rock-salt VC [Fm-3m], (001) surface, 14.4 Å film
functional: revPBE
calculated E$_{g}$: 0.0 eV
experiment: bulk VC (NaCl type, Fm-3m): band gap = 0 eV (a metal, no gap)

CuCrSe2 [R3m], (11-20) surface, 7.3 Å film
functional: MACE-MPA-0 (machine-learned potential)
specific surface energy: 0.4 J/m2